formula & system & theory & remark & +2/0 trap level above the valence band edge of amorphous Si3N4 [eV] & +1/0 trap level above the valence band edge of amorphous Si3N4 [eV] \\
\hline
an O vacancy near the interface of SiO2 on Si3N4 (model 2) & 4.2 Å into the amorphous SiO2 from interface 1, at a site bonded to 2 Si & HISS & one site in one model; one charge is only metastable; the same calculation in HSE06 missed its lab check & -0.10 & -1.82 \\